Simulation summary

Q: What does harmonic transition-state theory on r2SCAN+rVV10//rev-vdW-DF2 give for PF2O* → PF2* + O* on Ru(0001) (remark: the same calculation in rev-vdW-DF2 missed its lab check on barriers)?
A: The log10 of the forward rate constant in s⁻¹ (200 °C) is -0.2, the log10 of the forward rate constant in s⁻¹ (300 °C) is 2.1, the log10 of the forward rate constant in s⁻¹ (400 °C) is 3.7 and the log10 of the backward rate constant in s⁻¹ (300 °C, per site at unit coverages) is -0.6.

Q: What does harmonic transition-state theory on optB88-vdW//rev-vdW-DF2 give for the reaction CH2CCH2* → CH2CCH* + H* on Mo(111) (remark: the same calculation in rev-vdW-DF2 missed its lab check on barriers)?
A: The log10 of the forward rate constant in s⁻¹ (200 °C) is 9.5, the log10 of the forward rate constant in s⁻¹ (300 °C) is 10.0, the log10 of the forward rate constant in s⁻¹ (400 °C) is 10.5, the log10 of the backward rate constant in s⁻¹ (300 °C, per site at unit coverages) is 3.4 and the log10 of the reaction probability per collision from the gas (300 °C) is 0.0.